With r²SCAN+U, we obtain for a (10-1)-oriented surface of monoclinic nickel ultraphosphate [P21/c] (terminated by a half-occupied layer of O, with a half-occupied layer of O, PO, P, PO, a half-occupied layer of O, 2 O, a half-occupied layer of O, 2 O, O, P, Ni, Ni, P, O, 2 O, 2 O, 2 O, 2 O, PO, P, PO, PO, P, PO, 2 O, 2 O, 2 O and 2 O beneath, from the bulk band edges) an ionization energy of 9.24 eV.

Calculations on a (011)-oriented surface of monoclinic BaIn2O4 [P21/c] (terminated by O (out of BaIn2O2), with BaIn2O (out of BaIn2O2) and 2 O beneath) with DFT-r2SCAN yield a surface formation energy of 1.06 J m⁻².

Calculations on a neutral Ba vacancy defect (Vac_{Ba}) in triclinic Ba2Sr13 [P-1] (Ba-rich regime) with DFT-r2SCAN yield a defect formation enthalpy ΔH_f of 0.90 eV.

With DFT-r2SCAN, we obtain for dilute-limit As incorporation in α-zirconium monosilicide [Pnma] (remark: it replaces Si; with a chemical potential of -1.24 eV for the replaced atom) an impurity solution energy relative to its pure element of -1.08 eV.

With DFT-HSE06, we obtain for F substituting for O (F_{O}) in LiNbO3-type zinc tin trioxide [R3c] a (+1/0) charge transition level above the VBM of 3.13 eV and a (+1/0) charge transition level below the CBM of 0.01 eV.

Calculations on interstitial Cl (Cl_{i}) in zinc-blende indium monoarsenide (under the most favorable growth conditions for the defect) with r²SCAN+rVV10 with HSE06 band edges yield an E_f(q = +1, E_F = E_VBM) of 1.87 eV, an E_f(q = 0, E_F = E_VBM) of 2.29 eV and an E_f(q = -1, E_F = E_VBM) of 3.16 eV.

With DD-RSH-CAM, we obtain for interstitial Ga in inverse spinel MgGa2O4 [Imma] a (+3/+1) charge transition level above the VBM of 4.68 eV and a (+3/+1) charge transition level below the CBM of 1.46 eV.

With DFT-r2SCAN, we obtain for a (20-1)-oriented surface of monoclinic strontium metaniobate [C2/m] (O-terminated, with Nb beneath, from the bulk band edges) an electron affinity of 5.47 eV.

Calculations on dilute-limit Si incorporation in cubic NZn3Zr3 [Fd-3m] with DFT-r2SCAN (remark: it replaces Zn) yield a ΔH_soln (at solute saturation) of 0.56 eV and a volume change of -0.8 Å³ per solute atom.

With r²SCAN with HSE06 band edges, we obtain for interstitial Li in Dy2O3 [Ia-3] (in the growth that favours it most) (remark: further charges may be stable) an E_f(q = +1, E_F = E_VBM) of -3.67 eV and an E_f(q = -1, E_F = E_VBM) of 6.74 eV.

Calculations on the Si-Al pair (Si_{Zr}–Al_{Zr}) in monoclinic zirconium(IV) oxide [P21/c] with DFT-HSE06 yield an E_bind for Fermi energy at mid-gap (positive means attraction) of 0.87 eV and an E_bind for neutral defects (positive means attraction) of 1.00 eV.

With r²SCAN+rVV10, we obtain for a random alloy of Ga0.933Ru0.067Sb [F-43m] an average Ga–Sb nearest-neighbor distance of 2.65 Å and an average Ru–Sb nearest-neighbor distance of 2.53 Å.

With DFT-HSE06, we obtain for P on C's site next to interstitial F in 4H-SiC [P63mc] (remark: P_C–F_i(+2) is lower with its parts further apart) an E_bind for (P_{C}-F_{i})^{••} from P_{C}^{•} + F_{i}^{•} (positive means attraction) of -0.61 eV.

Calculations on a (010)-oriented surface of orthorhombic tricopper silicide [Pmmn] (terminated by a half-occupied layer of CuSi, with 2 Cu beneath) with DFT-r2SCAN yield a mean tensile surface stress (τ_11 + τ_22)/2 of 1.2 N/m.

With r²SCAN+U, we obtain for cubic CaFe3O12Ti4 [Im-3] an E_above_hull of 29 meV/atom and a density ρ of 4.69 g/cm^3.

With r²SCAN+rVV10 with HSE06 band edges, we obtain for a Ti vacancy defect (Vac_{Ti}) in tetragonal Ba3S5Ti [I4/mcm] (under the most favorable growth conditions for the defect) (remark: further charges may be stable) an E_f(q = +2, E_F = E_VBM) of 0.44 eV, an E_f(q = +1, E_F = E_VBM) of 1.33 eV, an E_f(q = 0, E_F = E_VBM) of 1.92 eV, an E_f(q = -1, E_F = E_VBM) of 3.40 eV, an E_f(q = -2, E_F = E_VBM) of 4.39 eV and an E_f(q = -4, E_F = E_VBM) of 7.72 eV.